Task: estimate the DFT (LDA) result for a (100) slab of monoclinic ordered Ga$_{0.5}$Al$_{0.5}$P (space group C2/m) (6.4 Å film) (remark: doubtful: it includes the strain energy of another functional's geometry).
Answer: E$_{surf}$ 1.0 J/m²

Task: estimate the hybrid DFT (HSE06) result for monoclinic ordered Cd$_{0.4}$Zn$_{0.6}$S$_{0.6}$Se$_{0.4}$ (space group Cm).
Answer: lattice parameter a 6.975 angstrom, lattice parameter b 4.027 angstrom and unit-cell parameter c 16.81 angstrom

Q: What does hybrid DFT (HSE06) give for a (10$\bar{1}$0) slab of hexagonal Zr$_2$Ge (space group P$\bar{6}$2m) (6.4 Å film) (remark: doubtful: it includes the strain energy of another functional's geometry)?
A: The E$_{surf}$ is 2.1 J/m².

Q: What does DFT-PBEsol give for a (11$\bar{2}$0) slab of rhombohedral SnPb$_4$Se$_4$Te (space group R$\bar{3}$m) (8.7 Å film)?
A: The electron affinity (EA) is 3.8 eV.

Q: What does HSE12 give for a (010) slab of monoclinic AlBa$_2$SiP (space group P2$_1$/m) (13.0 Å film)?
A: The ionization energy is 3.2 eV.

Q: What does DFT-PBEsol give for Al substituting for Zn in MgCd2ZnTe4 (space group Pm) (1 in 4) (remark: doubtful)?
A: The total magnetic moment per cell is 0.142 μB and the largest on-site spin moment is 0.033 μB.

Q: What does r2SCAN+D3(BJ) give for YZr2N3 (space group I4/mmm)?
A: The atomic volume is 13 Å3/atom.

Q: What does DFT-PBEsol give for PdAu2Ag5 (space group Pbam)?
A: The density of states N(E) averaged over approximately E$_F$ ± 0.4 eV is 0.295 states/eV per atom.